Calculated properties

crystal, space group, method, result
tetragonal Ca5Sb3O, "I4/mcm, #140", r2SCAN+rVV10, permittivity at 633 nm (ε1) 8.2; permittivity at 633 nm (ε2) 5.0
triclinic C8H3Cl3N2O2, "P-1, #2", r2SCAN+rVV10 shifted to the HSE06 gap, refractive index at 589 nm (at 46° from c) 1.55; refractive index at 589 nm (at 19° from b) 2.04; refractive index at 589 nm (at 32° from a) 2.21